First-principles data

## (2×2)-O_fcc/Ir(111) at θ_O = 0.25, Cl atom (bonded to Ir of the surface) of reacted NbCl5 (split into Cl4Nb (on Ir and O) and Cl (on Ir)), coverage 0.98 per nm²
r2SCAN+rVV10 results
remark: other products may be lower
bond length Cl-Ir (to the surface): 2.29 Å
height above the adsorbate-free surface's top heavy atom: 1.1 Å